Calculated properties

Q: What does Meep, on r2SCAN give for Mn<sub>6</sub>FeCo<sub>5</sub> (Immm)?
A: The contrast of the reticle's dense line/space pattern is 92.9 % and the mask-induced best-focus difference between two pitches is 13.4 nm.

Task: estimate the Meep, on r2SCAN+rVV10 with the gap of HSE06 result for stannite Cu<sub>2</sub>CdSnTe<sub>4</sub>.
Answer: contrast of the reticle's dense line/space pattern 95.0 % and mask-induced best-focus difference between two pitches 6.3 nm

Task: estimate the Meep, on r2SCAN result for cubic perovskite BaMoO<sub>3</sub> (Pm-3m).
Answer: contrast of the reticle's dense line/space pattern 100 % and mask-induced best-focus difference between two pitches 15.8 nm

Task: estimate the Meep, on r2SCAN+rVV10 result for CaMgBi (I4/mmm).
Answer: contrast of the reticle's dense line/space pattern 92.8 % and mask-induced best-focus difference between two pitches 15.1 nm

Q: What does Meep, on r2SCAN give for CaGdAl<sub>4</sub> (F-43m)?
A: The contrast of the reticle's dense line/space pattern is 93.1 % and the mask-induced best-focus difference between two pitches is 16.6 nm.

Task: estimate the Meep, on r2SCAN result for Ti<sub>4</sub>WC<sub>5</sub> (R-3m).
Answer: contrast of the reticle's dense line/space pattern 94.9 % and mask-induced best-focus difference between two pitches 6.2 nm

Task: estimate the Meep, on r2SCAN result for LuTaC2 (R-3m).
Answer: contrast of the reticle's dense line/space pattern 98.1 % and mask-induced best-focus difference between two pitches 6.0 nm

Task: estimate the Meep, on r2SCAN+rVV10 result for Mg<sub>3</sub>Pd<sub>4</sub>Bi (Im-3m).
Answer: contrast of the reticle's dense line/space pattern 95.4 % and mask-induced best-focus difference between two pitches 10.4 nm

Q: What does Meep, on r2SCAN give for MoRu7 (P-6m2)?
A: The contrast of the reticle's dense line/space pattern is 91.4 % and the mask-induced best-focus difference between two pitches is 15.0 nm.

Task: estimate the Meep, on r2SCAN+rVV10 result for SrZnBi2 (Cmcm).
Answer: contrast of the reticle's dense line/space pattern 92.9 % and mask-induced best-focus difference between two pitches 16.2 nm

Task: estimate the Meep, on r2SCAN result for Tc<sub>5</sub>Si (C2/m).
Answer: contrast of the reticle's dense line/space pattern 91.1 % and mask-induced best-focus difference between two pitches 12.6 nm

Task: estimate the Meep, on r2SCAN result for Ti<sub>3</sub>W<sub>13</sub> (R-3m).
Answer: contrast of the reticle's dense line/space pattern 89.6 % and mask-induced best-focus difference between two pitches 11.8 nm

Task: estimate the Meep, on r2SCAN result for Y<sub>5</sub>Zr<sub>3</sub>N<sub>8</sub> (R-3m).
Answer: contrast of the reticle's dense line/space pattern 99.8 % and mask-induced best-focus difference between two pitches 12.5 nm

Task: estimate the Meep, on r2SCAN result for Mg<sub>4</sub>Ag<sub>2</sub>In<sub>5</sub> (P2/m).
Answer: contrast of the reticle's dense line/space pattern 95.7 % and mask-induced best-focus difference between two pitches 21.1 nm

Task: estimate the Meep, on r2SCAN result for La2Sc2O (P4/mmm).
Answer: contrast of the reticle's dense line/space pattern 94.3 % and mask-induced best-focus difference between two pitches 13.8 nm

Task: estimate the Meep, on r2SCAN result for Hf<sub>4</sub>NiAs (I422).
Answer: contrast of the reticle's dense line/space pattern 96.6 % and mask-induced best-focus difference between two pitches 5.6 nm